crystal & symmetry & system & theory & remark & result \\
\hline
tetragonal Hf5TiZr2O2 & I4/mmm & - & AM05 & doubtful: it includes the strain energy of another functional's geometry & formation energy referenced to the Pm-3m phases of Hf3ZrO and Ti3ZrO 9.690 meV/atom \\
Ti3MoRuCo & P4mm & Nb substituting for Mo, 1 in 4 & GGA-PBEsol & - & substitution energy 0.40 eV \\
Y2ZrP3 & I4/mmm & (100) surface, 7.7 Å film & GGA-PBEsol & - & γ_surf 1.59 J/m² \\
trigonal W2V2S5Se3 & P3m1 & Ta substituting for W (Ta_W) (site 2 of 2), 1 in 6 & HSE06+D3(BJ) & - & total spin magnetic moment of the cell 6.053 μB; maximum local spin moment 1.207 μB \\
ZnSn4 & C2/c & neutral Ar interstitial, 30-atom cell & GGA-PBEsol & - & maximum host-atom displacement 2.897 Å \\
orthorhombic SrCaHf2O6 & Imm2 & In substituting for Hf (In_Hf), 1 in 6 & GGA-PBEsol & - & total spin magnetic moment of the cell 0.952 μB; maximum local spin moment 0.127 μB \\
orthorhombic In2STe2 & Fdd2 & - & r2SCAN+D3(BJ) & - & theoretical largest Eg near the Fermi energy 1.486 eV; theoretical energy separation between the highest filled and lowest empty states 1.486 eV \\
trigonal CrI3 (chromic iodide) & P-31m & neutral H at an interstitial site (H_i), 24-atom cell & r2SCAN+D3(BJ) & - & maximum host-atom displacement 0.254 Å \\
stannite-type Cu2CdSnTe4 & - & In substituting for Cd (In_Cd), 1 in 4 & DFT-LDA & doubtful: it includes the strain energy of another functional's geometry & substitution energy 0.21 eV \\
orthorhombic Zn5Se2Te3 & Imm2 & - & DFT-LDA & - & me* 0.07 m0 \\
Ca2Ge3O8 & C2/m & - & HSE & - & shortest interatomic distance 1.863 Å \\
tetragonal Ni7Al & I4/mmm & - & PET-OMat-S (machine-learned potential) & - & isotropic shear modulus μ (Hill approximation) 89.34 GPa; Hill-averaged Young's modulus 232.8 GPa; elastic stiffness constant C11 266.0 GPa; elastic stiffness constant C12 161.1 GPa; elastic stiffness constant C13 163.5 GPa; elastic stiffness constant C33 265.6 GPa \\